DFT results

r2SCAN meta-GGA gives ScIrPdGa [F-43m] a colour CIELAB (L*) of 70, a colour CIELAB (a*) of 1, a colour CIELAB (b*) of 3 and a colour CIELAB (C*) of 3. r2SCAN meta-GGA gives TlRu(PO4)2 [R-3] a distance to the next valence band of its spin of 0.01 eV. r2SCAN meta-GGA predicts that Pd2PtZn [P4/mmm] has a volume of 14.6 Å³/atom. r2SCAN+U gives CsTlUBr6 [P-31c] a mean Bader basin volume (Cs) of 41.3 Å³, a mean Bader basin volume (Tl) of 34.2 Å³, a mean Bader basin volume (U) of 20.3 Å³ and a mean Bader basin volume (Br) of 43.2 Å³.